Calculated properties

- PtGe2 (Pnnm): r2SCAN average DOS within approximately ±0.2 eV of the Fermi level 0.353 states/eV per atom
- ZrTa2Si6 (C222), under biaxial strain of -2.4% in the (010) plane, other dimensions fixed: LAK average DOS within approximately ±0.2 eV of the Fermi level 0.191 states/eV per atom